Computed values

[r2SCAN] brownmillerite Sr2In2O5 (Ima2): ρ_calc = 5.73 g/cm^3, decomposition energy (negative if stable) = 46 meV/atom, cohesive energy E_c = 4.85 eV atom⁻¹
[r2SCAN+rVV10] ZnBeTe2 (I-42d): ρ_calc = 5.46 g/cm^3, decomposition energy (negative if stable) = 6 meV/atom, cohesive energy E_c = 3.14 eV atom⁻¹